When an oxygen atom occupying a nitrogen lattice site (site 1 of 8) in ordered Si2.5Ge0.5N4 (Pm, monoclinic) (site fraction 1/16) is calculated with PBE, the substitution energy is -0.1 eV.
We ran PET-OMat-S (machine-learned potential) on Ge substituting for Sn in Au5Sn (R32) (1 in 4) and found that its substitution energy is 0.5 eV.
When an aluminum atom occupying a silicon lattice site in Co2SiO4 (I41/amd, tetragonal) (site fraction 1/4) is calculated with PBE, the substitution energy is 0.0 eV.
When a boron atom occupying a carbon lattice site in ZrNbCN (P4/mmm, tetragonal) (biaxially strained by +3.6% in the ordered crystal's own (001) plane, 1 out of 8) is calculated with PBEsol, the substitution energy is -0.1 eV.